compound & space group & case & functional & remark & vertical emission energy for radiative electron capture at charge state -1 [eV] & vertical photoionization energy for electron emission from charge state -2 [eV] \\
\hline
monoclinic HfO2 & P21/c & vacancy of Hf, net spin 1 μB at charge -1 and 0 μB at charge -2, in a metastable form at charge -1 & HISS & one charge is never the lowest (negative U); such values missed their lab check & 2.25 & 5.64 \\